Simulation summary

Crystal  System  Theory  Residual misplaced atom count (interstitial, shifted or anti-site)  Number of same-species replacements  Final distance of the primary recoil atom from its original lattice site [angstrom]
Sb2Te3  recoiling Te atom, tetradymite structure, 3 bonded Sb neighbours, 140-atom simulation cell, 0 K, lattice from r2SCAN+rVV10, PKA velocity along [-1 0.34 0.66 -0.45], misaligned 100° from the nearest bond direction, straight-line closest approach 1.7 Å to the Te atom 3.5 Å downstream, single MD trajectory after a 22.6 eV recoil  r²SCAN molecular dynamics  2  1  3.4